{"compound": "AlSiTe₃", "space_group": "P-31m", "method": "rVV10", "formation energy [eV atom⁻¹]": -0.22}